{"formula": "Ag2HgGeS3Se(010)", "sg": "Cm", "case": "7.9 Å thick film", "xc": "r2SCAN meta-GGA", "calculated direct gap Eg,dir [eV]": 1.885}
{"formula": "WAlO4(110)", "sg": "C2/m", "case": "9.7 Å thick film", "xc": "HSE03", "calculated direct gap Eg,dir [eV]": 1.996}
{"formula": "Pb7Se6Te(001)", "sg": "C2/m", "case": "9.6 Å thick film", "xc": "r2SCAN+SOC", "calculated direct gap Eg,dir [eV]": 0.700}
{"formula": "Mo2S3Se", "sg": "Pmc21", "xc": "rVV10", "calculated direct gap Eg,dir [eV]": 1.329}
{"formula": "Bi4Sb2S2Te7", "sg": "P1", "case": "atomically thin sheet, 2-layer", "xc": "TASK", "calculated direct gap Eg,dir [eV]": 0.971}
{"formula": "RbCaCl3(100)", "sg": "P4/mbm", "case": "7.4 Å thick film", "xc": "HSE12", "calculated direct gap Eg,dir [eV]": 6.765}
{"formula": "AuGaSe2(101)", "sg": "I-42m", "case": "10.3 Å thick film", "xc": "r2SCAN meta-GGA", "calculated direct gap Eg,dir [eV]": 2.005}
{"formula": "YScN2(110)", "sg": "I41/amd", "case": "13.3 Å thick film", "xc": "HSEsol", "calculated direct gap Eg,dir [eV]": 1.623}